Simulation summary

Formula & Case & Theory & Remark & Result \\
\hline
non-crystalline SiOCN with 11 atom % H (represented by Si40O40N18C10H14) & reaction Si-N + H2 → Si-H + H-N of one molecule with one Si-N bond, at one 1.77 Å bond picked as typical, with the attacked Si bonded to 1 O, 2 N and 1 C, and the leaving N to 3 Si at angles of 107° and 122° to the bond, at the transition state & r2SCAN+rVV10 & the glass is a bond-switching model; the attacked bond doesn't fully break & partial-Hessian imaginary frequency (remaining host atoms fixed) 1389 cm-1; separation between the Si under attack and the departing N 1.91 Å; d(Si–H) between the attacked atom and the attacking atom from the molecule 1.71 Å; internuclear distance r between the attacking and transferred H atoms of the molecule 1.08 Å; leaving N–transferred H separation 1.26 Å \\
RhCl(PF3) adsorbed on CO-precovered Rh(111) with 4.0 CO per nm² & A = 1.01 nm² & rev-vdW-DF2 & - & shortest bond from adsorbate Rh to surface Rh 2.46 Å; minimum adsorbate–surface Cl–Rh distance 2.41 Å; minimum adsorbate–surface P–Rh distance 2.25 Å; length of the Rh–Cl bond in the adsorbed state 2.32 Å; length of the Rh–P bond in the adsorbed state 2.37 Å; maximum F-P bond length within the adsorbate 1.61 Å \\
clean Ru(0001) surface & O atom (bonded to C, and to 3 Ru of the surface) of intact adsorbed acetone, areal coverage of 0.99 per square nanometer & PBEsol ΔSCF on r2SCAN+rVV10 geometries & - & oxygen 1s electron binding energy below the Fermi level after calibration against a single experimental peak 531.79 eV \\
bare monoclinic WO3(001) & ordered monolayer of the sulfonic acid C4H10O3S (R-SO3H → RSO3* + H*, R = butyl, H* on a surface anion), 1.84 molecules per nm², 1 per cell & rev-vdW-DF2 & this kind of calculation missed its lab check; such changes were mostly too negative; protons moved, so the layer isn't quite the equation's product & change in work function after coating, taken as the vacuum-level step with band bending neglected -0.88 eV \\
La,Mo-codoped polar orthorhombic HfO2 (Pca2₁) with 6.25% La and 3.12% Mo on the cation sites & unstressed, one Hf29La2MoO64 SQS, uniform polarization inversion, SA-type oxygen displacement across the cation planes, Pbcm structure on the path & HSE06 on r2SCAN+rVV10 geometries & - & computed bandgap (at the transition state) 3.12 eV \\
Hf0.5Zr0.5O2 (monoclinic, P21/c) & on a (111) polar-phase template at -2% epitaxial strain, in its own energetically favored orientation, one Hf16Zr16O64 quasirandom configuration & r2SCAN+rVV10 & not checked against measurements; the monoclinic phase is strongly distorted & pseudocubic short-axis length 5.041 Å; intermediate pseudo-cubic cell parameter 5.156 Å; longest cell edge in the pseudocubic setting 5.351 Å \\
gas-phase dissociative electron attachment e⁻ + GaMe2(NHMe) → GaMe2 + NHMe⁻ & - & CCSD(T)//ωB97X-D3(BJ) & not checked against measurements & E_th (thermochemical, 0 K) 3.36 eV \\
peracetic acid oxidation of the Si–H bond of the Si model cluster Si(SiH3)2(OH)–H in aqueous solution & 1 M etchant plus 3 more explicit water molecules, one-step oxidation channel, not the lowest channel identified & ωB97M-V/C-PCM//B3LYP-D4 & this method missed its lab check; probably too high, as this functional overestimates saddles with a long O-O bond & Gibbs free energy barrier at 25 °C (largest rise from the reactants or any preceding minimum) 129.3 kJ/mol \\
polar orthorhombic (Pca21) ZrO2 with Gd on 3.12% of the cation sites and Ta on 3.12% of the cation sites & stress-free, one quasi-random Zr30GdTaO64 cell, uniform polarization reversal with the polar and spacer layers swapping roles & r2SCAN+rVV10 & not checked against measurements; the band's highest image may be no saddle; another path to the same state is lower & polarization switching barrier 101.8 meV per formula unit \\
silicon vacancy near the interface between SiO2 and Si0.75Ge0.25(110) strained to the Si lattice & d_int = 4.5 Å in Si0.75Ge0.25 (interface #2), 1NN shell: 1 Ge, 3 Si & HSE06 hybrid DFT & one site in one model; this method missed its lab check & Fermi-contact term A_iso for Si-29, atom of highest spin density, q = -1 -389.1 MHz \\
amorphous HfO2 with 6.7 OH per nm² & reaction OH* + benzotriazole → C6H4N3* + H2O, 1.19 nm² cell & r2SCAN+rVV10 & this method missed its lab check on barriers; a lower path may exist; one patch of a glass that a learned potential made; other bonds change too & activation barrier from the adsorbed state 0.42 eV; E_TS relative to the separated reactants -1.19 eV \\
glassy AlOF & reaction Al* + 3 F* + 2 HCl(g) → Al vacancy + AlFCl2(g) + 2 HF(g) at a top Al atom (originally bonded to 4 F and 2 O), after surface restructuring, in a cell of 1.39 nm² & RPBE//r2SCAN+rVV10 & r2SCAN+rVV10 missed its lab check on which materials etch; one site of one small amorphous model & ΔE_rxn per atom removed (overall reaction) 3.44 eV \\
indium-doped wurtzite GaN (33.3% of cation sites) & (0001) layer biaxially strained by +3%, one quasi-random Ga32In16N48 structure, one polar domain & r2SCAN+rVV10 & this method missed its lab check & piezoelectric charge constant d33,f of a clamped film, perpendicular to the film plane 5.27 pm/V \\
Au-for-Ti substitution in amorphous TiSi & average over sites & RPBE on r2SCAN geometries & not checked against measurements; a learned potential made the glass & formation energy of the substitutional atom, bulk Au and Ti references 1.26 eV \\
surface reaction RuH2(PF3)4_ads → RuH2(PF3)3_ads + PF3_ads on RuAl(100), Al termination & - & harmonic transition-state theory on r2SCAN+rVV10//rev-vdW-DF2 & the same calculation in rev-vdW-DF2 missed its lab check on barriers; only an estimate, as no saddle converged & log10 of the forward rate constant in s⁻¹ at 200 °C 10.2; log10 of the forward rate constant in s⁻¹ at 300 °C 10.8; log10 of the forward rate constant in s⁻¹ at 400 °C 11.2; log10 of the reaction probability per gas-surface collision at 300 °C -1.2 \\
gaseous Mo(CO)2(PH3)⁺ & doublet, cation of: dicarbonyl(phosphine)molybdenum & PBE0-D3(BJ)//ωB97X-D3(BJ) & a ground state's spin is unsure & ΔE_elec (quartet − doublet) 0.22 eV \\